At the r2SCAN level, monoclinic AuLi3C4 (C2/m, no. 12) shows a volume of 14 Å³ per atom.
At the r2SCAN+rVV10 level, RbAlSb2 (Pna21) shows a volume of 36 Å³ per atom.